{"compound": "pyrochlore Mn₂Ho₂O₇", "system": "(110) slab", "method": "HSE06, as a correction to r2SCAN+rVV10", "remark": "4f levels left out", "ionisation potential at the HSE06 level [eV]": 7.05, "depth of the HSE06 conduction band minimum below the vacuum level [eV]": 4.29}
{"compound": "BaGaBO₃F₂", "space_group": "P6₃/m", "method": "r2SCAN meta-GGA", "density ρ [g/cm³]": 5.08, "energy above the lowest-energy combination of other phases [meV per atom]": -17, "crystal binding energy relative to isolated atoms [eV atom⁻¹]": 5.72}
{"compound": "Ga₁₆PN₁₅", "space_group": "Im3̄m", "method": "r2SCANh", "theoretical electronic band gap [eV]": 0.7}
{"compound": "Yb₅Si₃", "space_group": "I4/mcm", "system": "(001) slab", "method": "r2SCAN meta-GGA", "surface energy γ [J m⁻²]": 1.1}
{"compound": "Na2AgSb", "space_group": "Cmcm", "system": "neutral Ag vacancy, Ag-rich", "method": "r2SCAN meta-GGA", "ΔEf [eV]": 1.1}
{"compound": "CaMg₆O₁₇As₄", "space_group": "R3̄m", "method": "r2SCAN meta-GGA", "net magnetization [μ_B/atom]": 0.0}
{"compound": "Ga₃YN₄", "space_group": "Cm", "system": "(010) slab", "method": "r2SCAN+rVV10", "electron affinity Eea calculated with a semilocal XC functional [eV]": 2.54, "ionisation energy I at the semilocal level [eV]": 4.25}
{"compound": "Sc3CrO6", "space_group": "R-3", "method": "r2SCAN meta-GGA", "bulk modulus B [GPa]": 192}
{"compound": "Zn₈Ge₃Si₄CP₁₆", "space_group": "I4̄", "method": "r2SCANh", "net magnetization [μ_B/atom]": 0.0}
{"compound": "PbTe₇S₈O₃₂", "space_group": "P1", "method": "HSE06 hybrid DFT", "average volume per atom [Å³/atom]": 15}
{"compound": "BaUO4", "space_group": "Pbcm", "experiment": "density = 7.56 g/cm³ (orthorhombic, 298 K)", "method": "r2SCAN meta-GGA", "density ρ [g/cm³]": 7.49, "energy above the lowest-energy combination of other phases [meV per atom]": -70, "crystal binding energy relative to isolated atoms [eV atom⁻¹]": 6.59}
{"compound": "SnK₂P₂", "space_group": "Ibam", "method": "QSGW", "lowest direct quasiparticle bandgap at the QSGW level [eV]": 3.15}